Computed values

* Ca1 I1 Li1 Te1 (space group P4/mmm): r2SCAN+rVV10 with independent particles and HSE06's gap, at 589 nm birefringence at 589 nm, if that lies below the direct gap 0.091, refractive index at 589 nm, if that lies below the direct gap 2.33